| formula | space group | method | highest zone-centre vibration of the computed cell [cm⁻¹] |
|---|---|---|---|
| C5 Ta3 W2 | Immm, No. 71 | PET-MAD-S 1.6 (machine-learned potential) | 638.5 |
| AgBiMo2O8 | I-4 | MACE-MPA-0 (machine-learned potential) | 831.1 |
| Cs1 O12 Rb1 W4 | F-43m, No. 216 | PET-MAD-S 1.6 (machine-learned potential) | 685.1 |
| hafnium titanate (HfTiO4) | P4/nbm, No. 125 | PBEsol | 750.4 |